DFT results

| formula | space group | method | result |
|---|---|---|---|
| LiBeTiF7 | P213, cubic | a learned potential, quasi-harmonic to first order, on a structure that the potential relaxed and DFT didn't | mean linear thermal expansivity at 300 K calculated with a machine-learned force field (MLFF) 0.0 10⁻⁶/K; mean linear thermal expansion coefficient from 300 to 1000 K predicted by a machine-learning potential 2.8 10⁻⁶/K; mean Grüneisen constant at 300 K using a machine-learned force field 0.00; (∂P/∂T)_V at 300 K from a machine-learned interatomic potential 0.00 MPa/K; a-axis CTE at 300 K (MLIP) 0.0 10⁻⁶/K; linear thermal expansivity parallel to b at T = 300 K (machine-learned force field) 0.0 10⁻⁶/K |
| Re3Tc5OsGe | Pm | a learned potential, quasi-harmonic to first order, on a structure that the potential relaxed and DFT didn't | mean linear thermal expansivity at 300 K calculated with a machine-learned force field (MLFF) 5.9 10⁻⁶/K; mean linear thermal expansion coefficient from 300 to 1000 K predicted by a machine-learning potential 6.2 10⁻⁶/K; mean Grüneisen constant at 300 K using a machine-learned force field 2.11; (∂P/∂T)_V at 300 K from a machine-learned interatomic potential 5.76 MPa/K |